DFT results

Task: estimate the HISS + transition-state theory with r2SCAN prefactors result for V_O filled by two H in low-density amorphous InGaZnO₄ (mass density 4.75 g/cm³) (site average) (remark: a learned potential made the glass; not checked against measurements; a larger cell would probably lower r2SCAN's barrier at some sites).
Answer: log10 of the lowest-barrier hop's rate per second (charge 0, from two H on metals to H2, at 100 °C) -6.5, log10 of the lowest-barrier hop's rate per second (charge 0, from two H on metals to H2, at 250 °C) -0.8 and log10 of the lowest-barrier hop's rate per second (charge 0, from two H on metals to H2, at 400 °C) 2.4